Simulation summary

Crystal; Space group; Theory; Remark; Magnetization M [Bohr magnetons per atom]; experiment
Mg3BN3; P63/mmc; DFT-HSE06; -; 0.0; -
NbSnZr; I4/mmm; DFT-r2SCAN; -; 0.0; -
N5Y4Zr; C2/m; DFT-r2SCAN; -; 0.0; -
Li3Mn3Ti2O10; P-1; r2SCAN+U; -; 0.0; -
Au15Pd2Sr2; R-3m; DFT-r2SCAN; -; 0.0; -
MAX-phase CGaMo2; -; DFT-r2SCAN; -; 0.0; -
AgIn2AsS2; I-4m2; DFT-r2SCAN; -; 0.0; -
In2STe2; Imm2; DFT-r2SCAN; -; 0.0; -
B4Co4Zr; P42/n; DFT-r2SCAN; -; 0.0; -
Cu4Ni3Zn; P4mm; DFT-r2SCAN; the magnetic order is undecided; 0.1; -
Ir2La8Ru3; C2/m; DFT-r2SCAN; -; 0.0; -
CaCo2O4; Pnma; r2SCAN+U; -; 0.0; -
CoF6Zn; R-3; r2SCAN+U; -; 0.0; -
CrFeO6W; P42nm; r2SCAN+U; -; 0.2; -
L12 GeNi3; -; DFT-r2SCAN; -; 0.0; -
matlockite-type barium fluoroiodide; P4/nmm; DFT-HSE06; -; 0.0; -
chiolite-type Cr3F14Na5; -; r2SCAN+U; the magnetic order is undecided; 0.0; Cr3F14Na5 (chiolite type): saturation moment per atom = 0.135 μB
Ga2La; P6/mmm; DFT-r2SCAN; -; 0.0; -
Br2Ho2Pt; R-3m; rev-vdW-DF2; 4f moments left out; 0.0; -
Rb2Sb4O11; C2/m; DFT-HSE06; -; 0.0; -
CsCl-type RuSc; -; revTPSS; -; 0.0; -
Mg3N2; Ia-3; r2SCAN+rVV10; -; 0.0; -
Sc3PtAl3Ge2; P-62m; DFT-r2SCAN; -; 0.0; -
PrAgZn; Imm2; DFT-r2SCAN; 4f moments left out; 0.0; -
CeSiBO5; P31; r2SCAN+rVV10; the magnetic order is undecided; 0.1; -
CuFNbO3; P-1; r2SCAN+U+rVV10; -; 0.0; -
AgCd2F5; Cmcm; r2SCAN0; -; 0.0; -
SbSc2Te; P-6m2; DFT-r2SCAN; -; 0.0; -